First-principles data

Task: estimate the drift-diffusion with the PBEsol barrier (HSE06 oxide band edges) result for TiC on 1.2 nm HfO2 and 0.4 nm SiO2, oxygen plane with 3 C, contact plane with 2 Hf and 2 Ta.
Answer: threshold gate voltage 0.343 V and channel charge density 8.38 10¹²/cm²

Q: What does our DFT code (r2SCAN) give for the TiN-gated HfO2/SiO2 stack (t_HfO2 = 1.8 nm, t_SiO2 = 0.7 nm, Al ×1 and Zr ×1 in cap plane, V_O ×3 in O plane, vacancy ×4 in contact plane)?
A: The threshold gate voltage is 0.0782 V, the log10 of the gate leakage current density is -2.92 A/cm² and the effective workfunction is 4.28 eV.

Task: estimate the VASP (PBE) result for the ZrN/HfO2 (1.8 nm)/SiO2 (0.7 nm) stack with 1 Ti in the cap plane, 3 vacancies in the oxygen plane and 4 vacancies in the contact plane.
Answer: threshold gate voltage 0.0218 V, log10 of the gate leakage current density -2.69 A/cm², channel charge density 10.7 10¹²/cm² and effective workfunction 4.23 eV

Task: estimate the VASP (PBE) result for the NbC electrode on the HfO2/SiO2 bilayer (2.15 nm/0.4 nm) with 1 aluminum and 2 zirconium atoms at the cap plane, 3 O-plane and 4 contact-plane sites unoccupied, and 2 nitrogen atom(s) at the second plane.
Answer: threshold gate voltage 0.565 V, log10 of the gate leakage current density -5.18 A/cm², channel charge density 2.40 10¹²/cm² and effective workfunction 4.76 eV

Q: What does our DFT code (r2SCAN) give for TaC on 2.6 nm HfO2 and 0.4 nm SiO2, oxygen plane with 2 N?
A: The threshold gate voltage is 0.00467 V, the log10 of the gate leakage current density is -4.36 A/cm², the channel charge density is 12.5 10¹²/cm² and the effective workfunction is 4.21 eV.

Q: What does our DFT code (r2SCAN) give for the HfN–HfO2–SiO2 heterostructure with 2.2 nm of HfO2, 0.7 nm of SiO2 and an oxygen plane hosting 3 C?
A: The threshold gate voltage is 0.147 V, the log10 of the gate leakage current density is -4.98 A/cm² and the effective workfunction is 4.36 eV.

Q: What does our DFT code (r2SCAN) give for the SiO2(0.4 nm)/HfO2(1.8 nm)/MoC heterostructure whose capping and oxygen planes respectively contain 2 Al and 1 N atoms?
A: The threshold gate voltage is 0.138 V, the channel charge density is 11.8 10¹²/cm² and the effective workfunction is 4.33 eV.

Q: What does drift-diffusion with the PBEsol/HSE06 barrier give for the SiO2(0.4 nm)/HfO2(2.5 nm)/NbN heterostructure whose capping and oxygen planes respectively contain 3 Sc and 2 N atoms?
A: The threshold gate voltage is 0.593 V and the channel charge density is 1.77 10¹²/cm².

Q: What does our DFT code (LDA) give for WC on 2.1 nm HfO2 and 0.5 nm SiO2, cap plane with 1 Sc, oxygen plane with 3 C?
A: The threshold gate voltage is 0.579 V, the log10 of the gate leakage current density is -5.65 A/cm², the channel charge density is 1.97 10¹²/cm², the effective workfunction is 4.78 eV and the interfacial work of separation is 7.73 J/m^2.